First-principles data

Crystal	Space group	Case	Method	Remark	Result
CH3CH(CH2)OH* dissociation to CH3C(CH2)OH* + H* at the (110) surface of molybdenum	-	-	harmonic transition-state theory on rev-vdW-DF2	this method missed its lab check on barriers	base-10 logarithm of the forward reaction rate constant in s⁻¹ at 200 °C 11.7; base-10 logarithm of the forward reaction rate constant in s⁻¹ at 300 °C 11.9; base-10 logarithm of the forward reaction rate constant in s⁻¹ at 400 °C 12.1; log10 of the reverse reaction rate per site in s⁻¹ at unit coverages and 300 °C 5.9
a-In-Ga-O (cation ratio In:Ga = 1:2)	-	O atom (bonded to 2 In and 1 Ga; 3.55 Å from the defect) at an O vacancy holding one H (charge -1; as H on metal; the missing O was bonded to 4 In; nearest metals In at 2.0 Å, In at 2.1 Å, In at 2.2 Å, In at 2.8 Å and Ga at 3.3 Å)	LAK on r2SCAN geometries	such values missed their lab check; a learned potential made the glass; metals trap two of the electrons, and in HSE06 such forms are almost never as stable as charge +1; the sign means little, as η is near 1	¹⁷O C_Q -3.01 MHz
gas-phase ion-pair formation e⁻ + IrCp(CO)2 → Ir(CO)2⁻ + Cp⁺ + e⁻	-	-	r2SCAN-D4//ωB97X-D3(BJ)	not checked against measurements	thermochemical reaction threshold ΔE(0 K) 10.02 eV
a-In-Zn-O (cation ratio In:Zn = 1:5)	-	Zn atom (bonded to 5 O; 3.57 Å from the defect) at an O vacancy (charge +2; the missing O was bonded to 3 In and 2 Zn; nearest metals In at 2.5 Å, In at 2.5 Å, Zn at 2.5 Å, In at 2.6 Å and Zn at 2.7 Å)	HSE06 on r2SCAN geometries	such values missed their lab check; a learned potential made the glass; the sign means little, as η is near 1	zinc-67 quadrupolar coupling C_Q -17.2 MHz
Ru(0001) surface with a 1/4 ML p(2×2) oxygen adlayer in hcp hollow sites	-	B atom (bonded to 3 C, and to O of the surface) of intact adsorbed BMe3, coverage 0.99 per nm²	RPBE ΔSCF on r2SCAN+rVV10 geometries	not checked against measurements	core-level B 1s binding-energy shift (relative to B bonded to 3 C in gaseous BMe3, after adding the adsorbate-free surface's work function) -2.65 eV
tantalum trialuminide	#139	D022 structure, in tension along [001], other stresses relaxed	RPBE	the same calculation in r2SCAN missed its lab check; in r2SCAN an instability sets in before the peak	ideal strength in tension (first peak of the true stress vs. strain curve) 28.2 GPa
low-quartz SiO2 (0001) surface covered with geminal silanols at 9.7 OH groups per nm²	-	etch step (*O)2SiF(OH) + HF(g) → (*O)2SiF2 + H2O(g) (HF replacing OH), 1.44 nm² cell	r2SCAN+rVV10	not checked against measurements	pre-reaction adsorption energy (negative = favorable) -0.56 eV; reaction energy from separated reactants to separated products 0.09 eV; energy change on forming the adsorbed products from the separated reactants -0.23 eV; energy required to desorb the volatile reaction product 0.32 eV
alpha-gallium oxide	#167	Na on the Ga site, charge -2, no free-carrier scattering, averaged over directions	HSE06 (partly with r2SCAN force constants) + T-matrix and Boltzmann transport	the same calculation in r2SCAN missed its lab check on dopants that give free carriers; the defect's scattering is probably a little low	lattice thermal conductivity at room temperature for a defect concentration of 1 × 10¹⁷ cm⁻³ 14.7 W/m·K; phonon heat conductivity for 1 × 10¹⁸ defects per cubic centimetre at room temperature 14.7 W/m·K; lattice thermal conductivity κl (300 K, 1e19 defects/cm³) 14.6 W/m·K; 300 K lattice thermal conductivity at a defect density of 1E20 cm-3 13.7 W/m·K; phonon thermal conductivity at room temperature and a defect density of 1 × 10²¹ cm⁻³ 9.68 W/m·K
Ir substituting for Ta in amorphous Ta50Si20N30	-	mean over sites	RPBE on r2SCAN geometries	not checked against measurements; a learned potential made the glass; sites were chosen for an easy hop of the host's atom	attractive interaction energy with a neighbouring Ta vacancy (negative if repulsive) 0.10 eV; vacancy-mediated migration barrier into an adjacent Ta vacancy 1.02 eV; relative activation energy for vacancy hopping vs Ta (barrier difference less binding) -0.69 eV
gaseous Zn2(S2CNEt2)4 in the saturated vapor over solid Zn2(S2CNEt2)4	-	molecular crystal, space group P21/c, 2 formula units per primitive cell	r2SCAN+rVV10//rev-vdW-DF2	the same calculation in rev-vdW-DF2 missed its lab check on differences between like compounds; melting and decomposition are ignored	gas-phase mole fraction at the 1 Torr saturation temperature 3.4e-06
amorphous InGaZnO4 with a low mass density of 4.75 g cm⁻³	-	H atom (neighbours Ga at 1.64 Å (which has 3 O), In at 2.00 Å (4 O); nearest O at 2.61 and 2.70 Å) at an O vacancy holding two H (charge +1; as two H on metals; the missing O was bonded to 2 In and 1 Ga; nearest metals Ga at 1.7 Å, In at 2.0 Å, In at 2.4 Å, Ga at 3.3 Å and Zn at 3.9 Å)	HSE06 on r2SCAN geometries	a learned potential made the glass; the structure isn't a minimum in HSE06; this form is never the stable one in HSE06	A_iso(¹H) 20.8 MHz; ¹H A-tensor principal value (smallest by absolute value) 17.2 MHz; intermediate-magnitude principal value of the ¹H hyperfine tensor 18.6 MHz; strongest principal hyperfine coupling to the hydrogen-1 nucleus 26.6 MHz
titanium trialuminide	#139	vacancy-assisted Na migration, on Al's site, paired with a vacancy of Al	r2SCAN meta-GGA	this method missed its lab check; an upper bound	diffusion activation energy at constant vacancy concentration 1.11 eV